Simulation summary

Q: What does HSE06 hybrid DFT give for a substitutional Bi impurity at the Y site in M-yttrium tantalate in C2/c, no. 15 (1 in 8)?
A: The cell parameter a is 6.981 angstrom, the cell length b is 11.00 angstrom, the c-axis lattice parameter is 5.051 angstrom, the mean distance between the dopant and its 8 nearest neighbours is 2.430 angstrom and the relative variation of the volume per atom is 0.944 %.

Q: What does HSE06 hybrid DFT give for YBiO3 in R-3?
A: The cell parameter a is 6.008 angstrom, the c-axis lattice parameter is 14.86 angstrom, the ρ_calc is 7.418 g cm⁻³, the mean nearest-neighbor separation is 2.223 angstrom and the smallest interatomic separation is 2.222 angstrom.

Task: estimate the r2SCAN meta-GGA result for GaAl3AsSb3 in P3m1.
Answer: cell parameter a 4.274 angstrom, c-axis lattice parameter 14.07 angstrom, ρ_calc 4.408 g cm⁻³, mean nearest-neighbor separation 2.592 angstrom and smallest interatomic separation 2.475 angstrom

Q: What does r2SCAN+D3(BJ) give for 1T-palladium disulfide?
A: The cell parameter a is 3.555 angstrom, the c-axis lattice parameter is 4.773 angstrom, the ρ_calc is 5.420 g cm⁻³, the mean nearest-neighbor separation is 2.392 angstrom and the mean interatomic distance between sulfur and its 3 nearest neighbouring atoms is 2.392 angstrom.
In experiments on PdS2 (phase not stated), the density is 4.92 g/cm³ (phase prepared at 63 kbar, 1450 C, pycnometry).

Q: What does r2SCAN+D3(BJ) give for a substitutional Br impurity at the S site (next to 2 Ti and 1 Zr) in ordered Zr0.5Ti0.5S2 in C2/m, no. 12 (1 in 24)?
A: The cell parameter a is 13.14 angstrom, the cell length b is 3.552 angstrom, the c-axis lattice parameter is 6.154 angstrom, the mean distance between the dopant and its 3 nearest neighbours is 2.773 angstrom and the relative variation of the volume per atom is 1.167 %.

Q: What does r2SCAN meta-GGA give for a substitutional Bi impurity at the Sb site (site 1 of 3) in ordered AlAs0.5Sb0.5 in Cm, no. 8 (1 in 8)?
A: The cell parameter a is 7.828 angstrom, the cell length b is 25.22 angstrom, the c-axis lattice parameter is 3.896 angstrom, the mean distance between the dopant and its 6 nearest neighbours is 2.874 angstrom and the relative variation of the volume per atom is 0.755 %.

Q: What does r2SCAN meta-GGA give for a substitutional As impurity at the S site (site 2 of 2) in ordered PbS0.75Te0.25 in Cmmm, no. 65 (1 in 12)?
A: The cell parameter a is 8.627 angstrom, the cell length b is 12.21 angstrom, the c-axis lattice parameter is 4.347 angstrom, the mean distance between the dopant and its 6 nearest neighbours is 2.953 angstrom and the relative variation of the volume per atom is -0.178 %.

Q: What does r2SCAN meta-GGA give for Hf2Zr3CrN6 in P-3m1, no. 164?
A: The cell parameter a is 3.193 angstrom and the c-axis lattice parameter is 15.45 angstrom.

Task: estimate the r2SCAN+D3(BJ) result for ordered Sb2S1.5Te1.5 in P2/m, no. 10.
Answer: cell parameter a 6.908 angstrom, cell length b 4.085 angstrom, c-axis lattice parameter 10.21 angstrom, ρ_calc 5.630 g cm⁻³, mean nearest-neighbor separation 2.753 angstrom and lattice angle β of the conventional cell 98.50 °

Q: What does r2SCAN meta-GGA give for MgVO2 in C2/m, no. 12?
A: The cell parameter a is 5.067 angstrom, the cell length b is 3.023 angstrom and the c-axis lattice parameter is 5.289 angstrom.

Task: estimate the r2SCAN meta-GGA result for ScPt2Zn in P4/mmm, no. 123.
Answer: cell parameter a 3.325 angstrom, c-axis lattice parameter 5.768 angstrom, ρ_calc 13.04 g cm⁻³, mean nearest-neighbor separation 2.741 angstrom and smallest interatomic separation 2.723 angstrom

Q: What does r2SCAN meta-GGA give for Sr3Bi2 in R-3c?
A: The cell parameter a is 8.574 angstrom and the c-axis lattice parameter is 21.84 angstrom.